r2SCANh+SOC run on F5LiTl4 in I4/m, #87 finished: calculated energy gap = 3.27 eV